DFT results

[rev-vdW-DF2] RhCl(PF3)2_ads + SiCl3_ads → Rh(PF3)2_ads + SiCl4_ads over MnP-type RhSi(011) with Si termination (cell axes b < a < c) (remark: this method missed its lab check; further bonds break past the saddle): activation barrier with respect to the separately adsorbed reactants = 1.20 eV
[HSE] wurtzite GaN in P63mc, Mg–F defect pair (Mg(Ga)–F(i)), in its lowest form at each charge (remark: not checked against measurements): lowest principal value of the elastic dipole tensor for q = -2, E_F = E_VBM (positive = expansive) = 12.6 eV, middle of the three eigenvalues of the elastic dipole P, charge state q = -2, Fermi level pinned at the VBM, P > 0 for expansion = 13.4 eV, maximum principal elastic dipole, charge -2, E_F − E_VBM = 0 (positive for expansion) = 17.7 eV
[DLPNO-CCSD(T)/CBS//B3LYP-D4 plus ωB97M-V/SMD solvation] Si-Si bond-breaking attack of H2F3⁻(aq) on the Si(OH)3-SiH3 cluster model of silicon, 3 further explicit waters, etchant at 1 mol/L, associative path (remark: this method missed its lab check): Gibbs free energy of association of the separated reactants into the reactant complex at 25 °C = 14.3 kJ/mol, G(TS1) − G(separated reactants) for Si–F formation at 25 °C = 57.5 kJ/mol, free energy of the adduct intermediate relative to the isolated reactants at 25 °C = 36.0 kJ/mol, ΔG(25 °C) for separated reactants → TS2 (4 H transfers accompanying Si–Si cleavage) = 57.5 kJ/mol, G_rel of the product complex (25 °C, reference: infinitely separated reactants) = -126.6 kJ/mol
[r2SCAN+rVV10] ZrCp(NMe2)3 adsorbed on TiN(111), with a full layer of O in the places of the next N, and H on one O in three, coverage 0.62 per nm², intact (remark: not checked against measurements; an idealized termination; at best metastable, as a reacted form is lower in r2SCAN+rVV10): adsorbate binding energy E_b (more negative = stronger binding) = -0.99 eV
[LAK on r2SCAN geometries] InGaZnO4 quenched into the amorphous state at 3 K ps⁻¹, O atom (bonded to 1 In, 2 Ga and 1 Zn at 1.87 to 2.30 Å), defect-free, quenched sample 2 (remark: such values missed their lab check; a learned potential made the glass): ¹⁷O QCC (C_Q) = -3.68 MHz
[one-shot HSE06 on r2SCAN+rVV10 orbitals and geometries] m-HfO2 (-111) slab in vacuum (P21/c, 8 cation layers), with 4 × (O replaced by 2 F) on each face per 44 Å² cell (remark: not checked against measurements; the k-mesh can miss a band edge): depth of the bulk conduction band minimum below the mean vacuum level of the two faces = 4.96 eV
[HSE] bixbyite In2O3 in Ia-3, Ca on In's site, charge 0, spin 1/2, on the In site with 6 O at a mean 2.18 Å, about C1 symmetry, nucleus: In with 5 O at 2.08 to 2.21 Å, 2.53 Å from the atom with the most spin (remark: a lower, rearranged state exists): e²Qq/h of ¹¹⁵In = 114 MHz, asymmetry of the EFG tensor = 0.36, site spin magnetisation (Voronoi-cell integration) = -0.007 electrons, local s-channel spin population (PAW-sphere projection) = -0.009 electrons, atomic p spin population ρ_p (PAW sphere) = -0.009 electrons, d-orbital spin population in the atom's PAW sphere = 0.007 electrons
[RPBE] an As dangling bond (backed by two Ga and one Al) near the interface of Al2O3 on As-terminated GaAs(001), 1.0 Å into the GaAs from interface 2, the lower As-terminated (001) face of GaAs against Al2O3, total charge 0, reaction: As• + H2O → As-OH + H (remark: one path at one site in one model; the released atom ends up bonded, not free; an end point may not be fully relaxed; more than one step, with one saddle converged; the path dips below its start; the reactants have a lower arrangement; not checked against measurements): E_a (forward) = 1.13 eV
[HSE06 on r2SCAN+rVV10 geometries] Ga:HfO2 in the non-polar Pbcn phase, with Ga on 18.8% of cation sites and compensating V_O on 4.69% of O sites, stress-free, one quasi-random Hf26Ga6O61 cell (remark: not checked against measurements): offset of the highest occupied level from that of the polar Pca2_1 phase, aligned at the anions = -0.30 eV, ΔE_CBM vs polar Pca21 phase (anion alignment) = -0.44 eV
[r2SCAN+rVV10] w-Ga0.75Sc0.25N:La with La at 8.33% of cation sites, stress-free, one quasi-random Ga32Sc12La4N48 cell: mean Bader net atomic charge on gallium = 1.63 e, mean Bader net atomic charge on lanthanum = 1.83 e, mean Bader net atomic charge on scandium = 1.89 e, mean Bader net atomic charge on nitrogen = -1.71 e
[r2SCAN+rVV10] polar orthorhombic (Pca21) HfO2 with Ti on 6.25% of the cation sites, (111) film at +2% biaxial strain, one quasi-random Hf30Ti2O64 cell, uniform polarization reversal with the polar and spacer layers swapping roles (remark: not checked against measurements): ΔE_sw (switching barrier) = 44.3 meV per formula unit, energy of the switched state relative to the initial state, with the dopant sites unchanged = 0.0 meV per formula unit, spontaneous polarization P_s (half the switched charge along c) = 45.7 μC/cm2, spontaneous polarization in the film thickness direction = 26.1 μC/cm2
[transition-state theory on rev-vdW-DF2//r2SCAN+rVV10] hydroxylated (-111) surface of monoclinic ZrO2, with 4.5 bridging OH groups per nm², reaction [C6H5N]H* + Ru(EtCp)2 → [C6H5N]Ru(EtCp)* + EtCpH (Ru(EtCp)2 = bis(ethylcyclopentadienyl)ruthenium) at a full inhibitor layer of aniline (bound by aniline + OH* → C6H6N* + H2O; 2.3 per nm²), less one molecule per cell,, 1.33 nm² cell, gas at 10 Pa (remark: not checked against measurements; with estimated vibrations): log10 of the surface reaction rate constant relative to the adsorbed state, k in s⁻¹, T = 250 °C = -14.6
[DFT-LDA] perovskite SrTiO3, (111) film clamped to the lattice of LaNiO3, space group C2/m, pseudocubic axes a ≤ b ≤ c (remark: not checked against measurements): length of lattice vector a = 3.802 Å, lattice constant b = 3.822 Å, unit cell parameter c = 3.822 Å, formula unit volume V_fu = 55.46 Å³, average cation–anion–cation bond angle between linked octahedra = 168.3 degrees, largest cell-angle deviation Δθ_max from 90° = 1.9 degrees
[HSE] ScAl7N8 in Cm, interstitial W, an ordered alloy (remark: a lower state may be missing; spin-orbit coupling matters here, and is left out; less sure for a partly filled d or f shell; an unsure finite-size correction; the host's gap may be too narrow; this method missed its lab check): charge-state transition level (+6/+5) referenced to the VBM = 0.60 eV, charge-state transition level (+6/+5) under the CBM = 4.78 eV
[RPBE//rev-vdW-DF2] H2(ads) on CH2CHCH2-precovered Ir(111) with a CH2CHCH2 areal density of 2.9 × 10^14 cm⁻², 1.03 nm² cell (remark: the same calculation in rev-vdW-DF2 missed its lab check on clean surfaces): adsorption energy ΔE_ads (exothermic negative) = 0.07 eV, change in adsorbate binding energy from the clean surface (positive = weakened, negative = strengthened) = 0.05 eV
[HSE] LaPdPb in P-62m, r2SCAN structure: resistivity–mean free path product for transport along a, constant-λ approximation = 58.3 ×10⁻¹⁶ Ω m², ρλ along the c axis at constant λ = 25.0 ×10⁻¹⁶ Ω m², resistivity scaling figure of merit ρλ (constant-λ approximation, from orientation-averaged σ) = 40.4 ×10⁻¹⁶ Ω m²
[rev-vdW-DF2] interstitial F atom beneath the Rh(111) surface, 1.8 F atoms/nm², most stable site 2.15 to 4.3 Å deep (remark: metastable, as a structure with a displaced host atom lies lower): vertical offset of F above the highest atoms of the clean substrate = -3.44 Å, shortest d(F–Rh) = 1.99 Å, Bader charge on F = -0.63 e
[r2SCAN+rVV10] borophosphosilicate glass with three B and two P to 14 Si (modelled as Si28B6P4O75), reaction B-O + NH3 → B-NH2 + H-O of one molecule with one B-O bond, at one 1.37 Å bond picked as typical, with the attacked B bonded to 3 O, and the leaving O to 1 B and 1 Si at an angle of 138° to the bond (remark: this method missed its lab check on reaction energies; the glass is a bond-switching model): Δ_rE relative to the infinitely separated molecule and glass, negative if exoergic = 0.20 eV
[r2SCAN + T-matrix and Boltzmann transport] cubic GaP, O interstitial (O(i)), charge -2, no free-carrier scattering, 1e20 defects/cm³ (remark: this method missed its lab check on dopants that give free carriers; the defect's scattering is probably a little low): lattice thermal conductivity at room temperature with defect scattering from force-constant changes only (defect mass neglected) = 41.6 W/(m K)
[a mean-field microkinetic model on optB88-vdW//rev-vdW-DF2 (worse than guessing on published processes)] thermal ALD of Ru on Ru(0001) from Ru(dmpd)2, then O2, then CH3OH, doses: 10 Pa for 2 s then 100 Pa for 10 s then 100 Pa for 10 s, with 5 s purges, dmpd: 2,4-dimethylpentadienyl (remark: this model missed its lab check; the model has no sink for the precursor's carbon, so any that stays limits growth; no growth of Ru, with solid RuO2 favoured; that may be false, as this functional puts deposition too far uphill): net growth per cycle (GPC) of Ru at 100 °C = 0.00 atoms/nm²
[r2SCAN on r2SCAN+rVV10 geometries] isolated slab with 4 metal-atom layers built from bulk ferroelectric Pca21 Hf0.5Zr0.5O2 in the (100) orientation, polar axis c, Hf and Zr in alternate planes, with 2 H2O taken up on each face per 26 Å² cell (remark: the same calculation in r2SCAN+rVV10 missed its lab check): surface energy γ (mean of both faces, relative to the crystal and free H2O at 0 K) = -0.09 J/m², [E(slab + n H2O) − E(bare slab) − n E(H2O)]/n = -1.314 eV
[scalar-relativistic LDA] single gas-phase pair of neutral Ir and Pt atoms, lowest electronic state found, relative to the separate atoms (remark: not checked against measurements): V(r = 0.45 Å) = 7849.0 eV, V(r = 0.5 Å) = 5463.7 eV, V(r = 0.6 Å) = 2793.7 eV, V(r = 0.7 Å) = 1541.7 eV, V(r = 0.8 Å) = 885.3 eV, V(r = 0.9 Å) = 521.7 eV
[transition-state theory on optB88-vdW//r2SCAN+rVV10] clean (110) surface of tungsten, tetrakis(dimethylamido)molybdenum adsorbed on a full inhibitor layer of bis(dimethylamino)dimethylsilane (bound by SiMe2(NMe2)2 → SiC4H12N* + C2H6N*; 1.3 per nm²), less one molecule per cell,, 1.48 nm² cell (remark: not checked against measurements; the inhibitors move aside, over an unknown barrier; with estimated vibrations): Arrhenius activation energy E_a,des for desorption of the intact molecule, T = 250 °C = 2.69 eV, log10[k_des,mol (s⁻¹)] at 150 °C = -8.9, log10[k_des,mol (s⁻¹)] at 250 °C = -2.8, log10[k_des,mol (s⁻¹)] at 350 °C = 1.4
[transition-state theory on rev-vdW-DF2//r2SCAN+rVV10] Cu2O(100) with 5.6×10¹⁴ cm⁻² bridging OH (copper native oxide model), reaction HfCl4 → HfCl3* + Cl* at a full inhibitor layer of bis(dimethylamino)dimethylsilane (bound by SiMe2(NMe2)2 + H* → SiC4H12N* + C2H7N; 1.4 per nm²), 1.43 nm² cell, gas at 10 Pa (remark: not checked against measurements; in the adsorbed product the ligand only bridges to the surface; no saddle was found; the product can fall back, so it assumes a further step that takes 1 s; the products lie above the transition state; with estimated vibrations): log10 of the net rate per site in s⁻¹ at 150 °C, ignoring competing reactions = -2.1, log10 of the net rate per site in s⁻¹ at 250 °C, ignoring competing reactions = -3.2, log10 of the net rate per site in s⁻¹ at 350 °C, ignoring competing reactions = -4.6